Interstitial H in C (Fd-3m) (net spin 0 μB at charge +1 and 1 μB at charge 0) was studied in DFT (r2SCAN) (remark: such energies were too low in their lab check), where its vertical emission energy for radiative electron capture at charge state +1 equals 2.67 eV, its optical ionization energy (vertical) for electron detrapping from charge 0 equals 3.55 eV, its classical (Franck-Condon) emission energy for radiative hole capture at charge 0 equals 0.81 eV and its vertical photoionization energy for hole emission from charge state +1 equals 1.68 eV.
Within ωB97X-D3(BJ), gaseous CdH2 (name: cadmium dihydride) is found to have a ZPVE of 0.308 eV.
Within DFT (r2SCAN), cadmium telluride is found to have a cell parameter a of 6.561 Å. Experimentally, it has a = 6.482 Å (zincblende, 298 K).
An O atom (bonded to 1 In, 1 Ga and 2 Zn; 3.13 Å from the defect) at interstitial H (charge -1; as a hydroxyl; nearest metals Zn at 2.4 Å, Zn at 2.4 Å, Zn at 2.5 Å, Ga at 2.8 Å and In at 3.0 Å) in a-In–Ga–Zn–O with cation ratio In:Ga:Zn = 1:1:2 was studied in LAK on r2SCAN geometries (remark: such values missed their lab check; a learned potential made the glass; it may ionize in a larger cell; metals trap two of the electrons, and in HSE06 such forms are almost never as stable as charge +1), where its oxygen-17 quadrupolar coupling C_Q equals 3.19 MHz.
Within r2SCAN + SOC, α-LiBi (r2SCAN structure) is found to have an average Fermi velocity of 12.5 ×10⁵ m/s.
Within HISS, one added water molecule (whole or as two hydroxyls) in amorphous In-Ga-Zn oxide (In:Ga:Zn = 1:3:6) (at a site beside a void where it rests at charge 0 as two hydroxyls, with O bonded to Zn at 1.96 Å, Zn at 2.01 Å, Zn at 2.08 Å, and O bonded to Zn at 1.96 Å, Zn at 1.97 Å, Fermi level at the conduction band minimum, against water vapour) (remark: a learned potential made the glass; not checked against measurements, and a related check on crystals missed; without dispersion; one site in one model) is found to have a formation energy in charge state 0 of -1.35 eV.
Within r2SCAN+rVV10, the reaction SiCl2(g) + Cl* → SiCl3* (insertion in a surface bond) at a surface Si atom on Cl-covered Si(001)-2×1, with one Ge atom just under the site (2.36 nm² cell) is found to have a R(Si-Si) in the transition-state geometry, new bond of 2.74 Å, a d(Si–Cl) at the TS (bond formed) of 2.49 Å, a R(Si-Cl) in the transition-state geometry, bond broken of 2.22 Å and a lower bound on the size of the imaginary frequency along the reaction coordinate at the TS of 87 1/cm.
B-doped zinc-blende GaN (4.17% of cations replaced) (stress-free, one quasi-random Ga46B2N48 cell) was studied in r2SCAN+rVV10, where its mean atomic charge of Ga from Bader analysis equals 1.65 e, its mean atomic charge of B from Bader analysis equals 2.21 e and its mean atomic charge of N from Bader analysis equals -1.68 e.
Within HISS, Rh_Zr in baddeleyite (zirconium dioxide) (net spin 3 μB at charge +2 and 2 μB at charge +1) (remark: the same atoms are lower as another defect; the carrier changes its orbital on the way; the host also self-traps holes; such barriers missed their lab check, and real ones can be far lower) is found to have a ΔEb for hole capture, q = +1 (classical, from potential energy curves along the configuration coordinate) of 0.03 eV and a nonradiative hole capture barrier in the Marcus approximation, charge state +1 before capture of 0.02 eV.
A Zn atom (bonded to 4 O; 3.57 Å from the defect) at an O vacancy (charge 0; the missing O was bonded to 3 In and 1 Ga; nearest metals In at 2.0 Å, Ga at 2.0 Å, In at 2.2 Å, In at 2.5 Å and Zn at 3.5 Å) in a-InGaZnO4 (low density, 4.75 g/cc) was studied in DFT (r2SCAN) (remark: such values missed their lab check; a learned potential made the glass; the sign means little, as η is near 1), where its C_Q (e²qQ/h) of ⁶⁷Zn equals -20.2 MHz and its η (EFG) equals 0.99.
gaseous Al(CF3)Cl2 (name: dichloro(trifluoromethyl)aluminium) was studied in CCSD(T)//ωB97X-D3(BJ), where its ionisation energy (vertical) equals 12.02 eV and its IE_ad equals 10.67 eV.
Within PBEsol ΔSCF on r2SCAN+rVV10 geometries, a C atom (in C16H36MgN4; bonded to 3 H and C; C-C 1.50 Å; one of 2 alike) of reacted bis(N,N'-diisopropylacetamidinato)magnesium (turned into C16H36MgN4 (with H2 from the slab, on O)) on α-cristobalite SiO2(101) surface with 4.9 single silanol groups per nm² (coverage 0.61 per nm²) (remark: not checked against measurements; other products may be lower) is found to have a core-level C 1s binding-energy shift (relative to C bonded to 3 H and C in gaseous Mg(iPr-amd)2, 1.51 Å from its heavy neighbour) of 1.04 eV.
Ir(111) with subsurface interstitial N (the most weakly bound atom of an adsorbed layer of 10.3 N atoms/nm² (6 per cell), with the others left on the surface, most stable site 2.15 to 4.3 Å deep) was studied in rev-vdW-DF2, where its height of the nitrogen atom over the uppermost atoms of the pristine surface equals -2.72 Å, its shortest N–Ir distance equals 1.91 Å, its distance from N to its nearest N neighbor in the adlayer equals 4.22 Å and its AIM atomic charge q_N equals -0.81 e.
Within hybrid DFT (HSE06), interstitial Mn in wurtzite GaN (P63mc) (remark: a lower state may be missing; a further charge may be stable; this method missed its lab check) is found to have a most positive stable charge state of 2 e and a lowest stable charge state of 0.00 e.
[VO2(C3H2O4)(H2O)]⁻ dissolved in water (trigonal bipyramidal, singlet, ligand bound by 2 carboxyl O; ligand, in any protonation state: malonate) was studied in B3LYP-D4/C-PCM with 12 explicit outer waters, where its average bond distance between V and the carboxyl O of the ligand equals 1.947 Å, its average V=O bond length equals 1.627 Å, its mean bond length ⟨V–Ow⟩ equals 2.047 Å, its total number of HBs donated to the outer solvating waters equals 2 and its count of accepted hydrogen bonds from outer-sphere water equals 6.
Within r2SCAN-D4//ωB97X-D3(BJ), the gas-phase dissociative ionization e⁻ + ZnCl2(SMe2) → ZnCl(SMe2)⁺ + Cl + 2 e⁻ (remark: not checked against measurements) is found to have a reaction threshold energy from thermochemistry at 0 K of 10.59 eV.
Within CCSD(T)//ωB97X-D3(BJ), the fragmentation of an isolated CuF(NH2) molecule into CuF⁻ and NH2 upon electron attachment (remark: not checked against measurements) is found to have a reaction threshold energy from thermochemistry at 0 K of 1.34 eV.
Within PBE0-D3(BJ), the gas-phase reaction Mo(NEt2)6 + H2O → Mo(NEt2)5(OH) + HNEt2 (remark: not checked against measurements; a species has a lower, rearranged form) is found to have a 298 K reaction enthalpy of -57.8 kJ mol⁻¹ and a molar reaction entropy Δ_rS_m at 298 K and 1 bar of 67 J/(mol K).
Within PBE0-D3(BJ), gaseous Al(CH3CH(CH3)O)(CH3)2 is found to have a center-to-ligand Al-C distance of 1.944 Å, a center-to-ligand Al-O distance of 1.696 Å, a net atomic charge of the central Al (IAO analysis) of 1.26 e and a Bader atomic charge at the Al centre of 2.36 e.
the reaction NHN* → NH* + N* on N-terminated ε-TaN(10-11) was studied in harmonic transition-state theory on optB88-vdW//rev-vdW-DF2 (remark: the same calculation in rev-vdW-DF2 missed its lab check on barriers), where its log10 of the rate constant of the forward reaction in s⁻¹ at 200 °C equals 5.8, its log10 of the rate constant of the forward reaction in s⁻¹ at 300 °C equals 7.2, its log10 of the rate constant of the forward reaction in s⁻¹ at 400 °C equals 8.1 and its base-10 logarithm of the per-site reverse rate constant in s⁻¹ at 300 °C and unit coverages equals -9.4.
An O atom (bonded to 2 In, 1 Ga and 1 Zn; 3.74 Å from the defect) at interstitial H (charge -1; as a hydroxyl; nearest metals Zn at 2.3 Å, In at 2.5 Å, Ga at 2.6 Å, In at 2.8 Å and In at 3.4 Å) in amorphous In-Ga-Zn oxide (In:Ga:Zn = 3:2:1) was studied in DFT (r2SCAN) (remark: such values missed their lab check; a learned potential made the glass; it may ionize in a larger cell; metals trap two of the electrons, and in HSE06 such forms are almost never as stable as charge +1), where its oxygen-17 quadrupolar coupling C_Q equals -3.56 MHz and its η (EFG) equals 0.83.
H interstitial in amorphous In2O3 (180-atom sample no. 4, Fermi level at the conduction band minimum, against ½H2) was studied in hybrid DFT (HSE06) (remark: a learned potential made the glass; the activation energy is too high, to judge by measurements), where its E_f + Em (lowest formation energy, long-range migration barrier), q = +1 equals -0.35 eV.
Within harmonic transition-state theory on rev-vdW-DF2, (CH3)3CN* → CH3C(CH2)(CH3)N* + H* on the Mo/N-terminated β-Mo2N(001) surface (remark: this method missed its lab check on barriers) is found to have a log10 of the rate constant of the forward reaction in s⁻¹ at 200 °C of 5.5, a log10 of the rate constant of the forward reaction in s⁻¹ at 300 °C of 6.8, a log10 of the rate constant of the forward reaction in s⁻¹ at 400 °C of 7.7 and a base-10 logarithm of the per-site reverse rate constant in s⁻¹ at 300 °C and unit coverages of 5.2.
Within harmonic transition-state theory on optB88-vdW//rev-vdW-DF2, the H-transfer step from adsorbed CH3N(CH3)CHCN(CH3)CH3 to the Co(0001) surface, CH3N(CH3)CHCN(CH3)CH3* → CH3N(CH2)CHCN(CH3)CH3* + H* (remark: the same calculation in rev-vdW-DF2 missed its lab check on barriers) is found to have a log10 of the rate constant of the forward reaction in s⁻¹ at 200 °C of 4.1, a log10 of the rate constant of the forward reaction in s⁻¹ at 300 °C of 5.7, a log10 of the rate constant of the forward reaction in s⁻¹ at 400 °C of 6.8 and a base-10 logarithm of the per-site reverse rate constant in s⁻¹ at 300 °C and unit coverages of 4.2.
the loss of H⁻ from P2H4 on gas-phase electron attachment to leave neutral PH2PH (parent molecule: diphosphane) was studied in ωB97M-V//ωB97X-D3(BJ) (remark: not checked against measurements), where its reaction threshold energy from thermochemistry at 0 K equals 2.58 eV.
Within hybrid DFT (HSE06), As_Hf in monoclinic hafnia (charge 0, spin 1/2, about C1 symmetry, nucleus: O with 3 Hf at 2.12 to 2.19 Å, 2.46 Å from the atom with the most spin) (remark: this charge is never the stable one) is found to have a ¹⁷O isotropic hyperfine coupling constant of -61.0 MHz, an axial component of the ¹⁷O hyperfine tensor, (A∥ − A_iso)/2 of -20.8 MHz, an oxygen-17 quadrupole coupling constant (QCC) of -1.81 MHz, a quadrupole asymmetry parameter of 0.27, an integrated spin magnetization in the atom's Voronoi volume of 0.131 electrons and a net s-electron spin within the atom's projector augmented-wave sphere of 0.008 electrons.
Within B2GP-PLYP-D3(BJ)//ωB97X-D3(BJ), dissociative electron ionisation of an isolated NbCl5(NH3) molecule giving neutral NbCl4(NH3), Cl⁺ and 2 outgoing electrons (remark: not checked against measurements) is found to have a reaction threshold energy from thermochemistry at 0 K of 15.98 eV.
An O atom (bonded to 3 In and 1 Zn; 3.46 Å from the defect) at an O vacancy holding one H (charge -1; as H on metal; the missing O was bonded to 2 In, 1 Ga and 1 Zn; nearest metals Zn at 1.8 Å, In at 1.8 Å, Zn at 2.5 Å, In at 2.7 Å and In at 3.5 Å) in amorphous In-Ga-Zn oxide (In:Ga:Zn = 4:1:1) was studied in DFT (r2SCAN) (remark: such values missed their lab check; a learned potential made the glass; it may ionize in a larger cell; metals trap two of the electrons, and in HSE06 such forms are almost never as stable as charge +1), where its oxygen-17 quadrupolar coupling C_Q equals 2.43 MHz and its η (EFG) equals 0.67.
Within DFT (r2SCAN), an O vacancy in amorphous In-Ga oxide (In:Ga = 1:1) (mean over O sites bonded to 1 In + 2 Ga) (remark: a learned potential made the glass; not checked against measurements) is found to have a ΔE vs the average O site for the +2 charge state of 0.08 eV.
Within DFT (r2SCAN), Sc/P co-doped tetragonal Hf0.5Zr0.5O2 (P42/nmc) with 3.12% Sc and 3.12% P on the cation sites (stress-free, one quasi-random Hf15Zr15ScPO64 cell) (remark: not checked against measurements) is found to have a minimum pseudocubic lattice parameter of 5.072 Å, an intermediate pseudo-cubic cell parameter of 5.073 Å and a largest pseudocubic lattice parameter of 5.206 Å.
the reaction Ru(OH)3(g) + e⁻ → Ru(OH)2(g) + OH⁻(g) was studied in PBE0-D3(BJ)//ωB97X-D3(BJ) (remark: not checked against measurements), where its reaction threshold energy from thermochemistry at 0 K equals 1.39 eV.
Within ωB97X-D3(BJ), gaseous AlMe2(NiPr2) (name: (diisopropylamido)dimethylaluminium) is found to have a r(Al-C) (center to ligand) of 1.958 Å, an Al–N distance of 1.785 Å, an angle C-Al-C of 120 degrees, a smallest C–Al–N bond angle of 117 degrees and a largest ∠C–Al–N of 123 degrees.